Calculations on SnBeN2 (Pna21, No. 33) with r²SCAN (remark: signs depend on the cell's orientation) yield a SHG tensor component d33 of -0.27 pm/V. With r²SCAN, we obtain for VAg3Te4 (P-43m, No. 215) (remark: signs depend on the cell's orientation) a SHG tensor component d14 of -1.47 pm/V. Calculations on ScIn2AlO6 (R3) with r²SCAN (remark: signs depend on the cell's orientation) yield a SHG tensor component d33 of -0.09 pm/V. Calculations on BiMg3Sb (P3m1, No. 156) with r²SCAN (remark: signs depend on the cell's orientation) yield a SHG tensor component d33 of 3.06 pm/V. With r²SCAN, we obtain for magnesium sulfide (R3m, No. 160) (remark: signs depend on the cell's orientation) a SHG tensor component d33 of 0.32 pm/V. With r²SCAN, we obtain for Al4CaBaO8 (Imm2, No. 44) (remark: signs depend on the cell's orientation) a SHG tensor component d33 of -0.53 pm/V, a SHG tensor component d32 of 0.48 pm/V and a SHG tensor component d31 of 0.42 pm/V. Calculations on monocalcium aluminate (P21, No. 4) with r²SCAN (remark: signs depend on the cell's orientation) yield a SHG tensor component d23 of 0.15 pm/V, a SHG tensor component d22 of 0.13 pm/V, a SHG tensor component d16 of -0.03 pm/V and a SHG tensor component d14 of 0.03 pm/V. With r²SCAN, we obtain for Al2InN3 (Cmc21, No. 36) (remark: signs depend on the cell's orientation) a SHG tensor component d32 of 2.13 pm/V, a SHG tensor component d33 of 1.18 pm/V and a SHG tensor component d31 of -0.64 pm/V. With r²SCAN, we obtain for BaSi6ON8 (Imm2, No. 44) (remark: signs depend on the cell's orientation) a SHG tensor component d31 of -0.47 pm/V. With r²SCAN, we obtain for CuAl3As2Se2 (P-4m2) (remark: signs depend on the cell's orientation) a SHG tensor component d31 of 9.29 pm/V. With r²SCAN, we obtain for calcium sulfoaluminate (I-4, No. 82) (remark: signs depend on the cell's orientation) a SHG tensor component d31 of 0.22 pm/V and a SHG tensor component d14 of -0.18 pm/V. Calculations on AlZnLa3S7 (P63, No. 173) with r²SCAN (remark: signs depend on the cell's orientation) yield a SHG tensor component d33 of 1.35 pm/V. Calculations on lithium disilicate (Ccc2, No. 37) with r²SCAN (remark: signs depend on the cell's orientation) yield a SHG tensor component d33 of 0.18 pm/V, a SHG tensor component d32 of 0.11 pm/V and a SHG tensor component d31 of 0.00 pm/V. Calculations on CrAl6Ca4O16 (I-4, No. 82) with r²SCAN (remark: signs depend on the cell's orientation) yield a SHG tensor component d14 of -0.13 pm/V. Calculations on AlGa3N4 (Cm, No. 8) with r²SCAN (remark: signs depend on the cell's orientation) yield a SHG tensor component d11 of 0.19 pm/V. With r²SCAN, we obtain for Ga2InN3 (Cmc21, No. 36) (remark: signs depend on the cell's orientation) a SHG tensor component d31 of -0.44 pm/V. Calculations on silver aluminum selenide (P-4m2, No. 115) with r²SCAN (remark: signs depend on the cell's orientation) yield a SHG tensor component d31 of -0.61 pm/V. With r²SCAN, we obtain for Sm3Si6N11 (P4bm, No. 100) (remark: signs depend on the cell's orientation) a SHG tensor component d33 of -2.36 pm/V. Calculations on YAl7N8 (Cm) with r²SCAN (remark: signs depend on the cell's orientation) yield a SHG tensor component d11 of 0.08 pm/V. Calculations on SnZn2GeN4 (Pmn21, No. 31) with r²SCAN (remark: signs depend on the cell's orientation) yield a SHG tensor component d32 of 0.70 pm/V.